KHClI (Pm), at 4 GPa
functional: DD-r2SCANH
computed minimum direct energy gap: 6.105 eV

Fe7Al2 intermetallic (P-3m1), at 3 GPa
functional: r2SCAN+rVV10
net magnetization: 1.9 μ_B/atom